Formula  Symmetry  Theory  Calculated bandgap energy [eV]
Sr2GaN2I  R-3m, No. 166  DD-r²SCANH with spin-orbit coupling  3.6
CsBrF2  P4/mmm  HSE06  4.0